Within hybrid DFT (HSE06), the (11-20) surface of SrNiCuSi (P-6m2) (4.0 Å film) (remark: doubtful) is found to have a density of states N(E) averaged over approximately E$_{F}$ ± 0.2 eV of 0.689 states/eV per atom.
Within MS-B86bl, the (110) face of SrRhAuGa$_{2}$ intermetallic (P4/nmm, #129) (8.7-Å-thick slab) (remark: doubtful) is found to have a density of states N(E) averaged over approximately E$_{F}$ ± 0.2 eV of 0.420 states/eV per atom.
Within hybrid DFT (HSE06), the (10-10) surface of La2AsTe (R-3m) (11.4 Å film) is found to have a density of states N(E) averaged over approximately E$_{F}$ ± 0.2 eV of 0.407 states/eV per atom.
TiNb$_{2}$C (titanium niobium carbide) (P6$_{3}$/mmc, #194) was studied in HISS, where its density of states N(E) averaged over approximately E$_{F}$ ± 0.2 eV equals 0.784 states/eV per atom.
Within DFT (PBEsol), the (100) face of BaAu$_{2}$ZnIn intermetallic (I$\bar{4}$m2, #119) (9.0-Å-thick slab) is found to have a density of states N(E) averaged over approximately E$_{F}$ ± 0.2 eV of 0.482 states/eV per atom.
PtNiAgAl$_{3}$ intermetallic (P3m1, #156) was studied in DFT (PBEsol) (remark: doubtful), where its density of states N(E) averaged over approximately E$_{F}$ ± 0.2 eV equals 0.377 states/eV per atom.
Within DFT (r2SCAN), the (100) face of V$_{3}$Cu intermetallic (Cmmm, #65) (9.2-Å-thick slab) is found to have a density of states N(E) averaged over approximately E$_{F}$ ± 0.2 eV of 0.989 states/eV per atom.
Within DFT (r2SCAN), the (110) face of MnNiSn intermetallic (F$\bar{4}$3m, #216) (6.1-Å-thick slab) is found to have a density of states N(E) averaged over approximately E$_{F}$ ± 0.2 eV of 0.477 states/eV per atom and a max. atomic spin moment m$_{s}$ of 4.167 Bohr magnetons.